r²SCAN gives a Zr-for-Hf substitution (Zr_Hf) (next to 9 Au and 1 Pd) in tetragonal Hf2PdAu3 [No. 99] (1-in-8 replacement) a density of states within about 0.4 eV of the Fermi level of 0.295 states/eV per atom. r²SCAN gives a 2D form of N2S3Cl2 a lattice constant a of 5.490 Å, a lattice constant b of 6.460 Å and a height between the outermost atoms of 2.749 Å. rev-vdW-DF2 gives a neutral Te-on-I antisite (Te_I) in monoclinic InTeI [No. 12] (36-atom simulation cell, with respect to the elemental phases) (remark: doubtful: it includes the strain energy of another functional's geometry) a formation energy of 1.90 eV. OFR2 predicts that ScGa11Ge6O30 [P1] (remark: doubtful: it includes the strain energy of another functional's geometry) has a formation energy of -1.90 eV per atom. optB88-vdW predicts that an In-for-Sn substitution (In_Sn) in rhombohedral AuCu5Sn6 [No. 148] (1-in-12 replacement) has a density of states within about 0.4 eV of the Fermi level of 0.328 states/eV per atom. HSE06 gives Zn substituting for Mg (next to 1 Ca and 11 Mg) in CaMg8 [I4/mmm] (1 in 24) a substitution energy of -0.02 eV. r²SCAN gives a cubic Mn2FeAs(110) slab [No. 216] (d_slab = 4.0 Å) a work function of 4.09 eV. PBEsol predicts that a cubic CaLaPdAu(110) slab [No. 216] (d_slab = 5.1 Å) has a theoretical band gap of 0.00 eV. LDA gives a tetragonal ScPd5Zn4(101) slab [No. 123] (d_slab = 9.3 Å) (remark: doubtful: it includes the strain energy of another functional's geometry) a surface energy of 2.01 J/m². PET-OMat-S (machine-learned potential) gives rhombohedral K2FeRuS6 [No. 160] a volume of 23.5 Å³ per atom. r2SCAN+D4+SOC gives tetragonal Sr2AgCu3Sb4 [No. 115] a density of states within about 0.4 eV of the Fermi level of 0.289 states/eV per atom. r²SCAN gives a substitutional W impurity (W_Ag) (site 1 of 2) in 4H-Ag (1-in-36 replacement) (remark: doubtful: the k-mesh, or the interpolation on it, may be too coarse) a lattice constant a of 2.897 Å and a lattice constant c of 9.491 Å. WC gives triclinic ordered ZnTe0.4S0.2Se0.4 [No. 1] (remark: doubtful: it includes the strain energy of another functional's geometry) an energy of mixing from Zn5S3Se2 and Zn5Te3Se2 in the C2 structure of 13.06 meV/atom. PBEsol gives Hf substituting for Pu in PuRu3C [Pm-3m] (25% Hf) a spin polarisation near the Fermi level of 70.82 %. PBEsol predicts that a Ti-for-Zr substitution (Ti_Zr) in hexagonal Zr2MoB6 [No. 191] (1-in-12 replacement) has a lattice constant a of 5.359 Å, a lattice constant c of 3.427 Å, a mean distance from the doped site to its 12 nearest neighbours of 2.448 Å and a change in volume per atom of -0.870 %. HSE06 gives triclinic ordered Mg0.75Cd0.25TiN2 [No. 1] a theoretical band gap of 3.27 eV. r²SCAN predicts that TlInF3 [C2/m] has an electron effective mass of 0.49 electron masses. HISS predicts that a (010) thin film of TaPd6Cu5 (~12 Å thick ({110} of the parent tetragonal lattice), outermost Cu replaced by Ag) has a work function of 4.40 eV. HSE06+D3(BJ) predicts that a sheet of In2Ga4Te5Se [Cm] (1 layer) (remark: doubtful: it includes the strain energy of another functional's geometry) has a formation energy of -0.30 eV per atom. vdW-DF-cx predicts that Pb substituting for Ni in B20 NiSi [P213] (25% Pb) has a density of states within about 0.4 eV of the Fermi level of 0.505 states/eV per atom. PBEsol gives a neutral Ag-on-Pt antisite (Ag_Pt) in tetragonal PtPdAgGa [No. 99] (periodic cell with 32 atoms) a density of states within about 0.4 eV of the Fermi level of 0.274 states/eV per atom. vdW-DF-C09 predicts that trigonal Mg3Y3PtPd2 [No. 157] has a density of states within about 0.4 eV of the Fermi level of 0.732 states/eV per atom. r²SCAN predicts that a Zn-for-Fe substitution (Zn_Fe) in monoclinic Na3FeF6 (1-in-4 replacement) has a net spin moment of the cell of 14 μB and a largest spin moment on one atom of 4.108 μB. HSE06 predicts that the (10-11) surface of MnSn [P6/mmm] (4.2 Å film) has a theoretical band gap of 0.00 eV.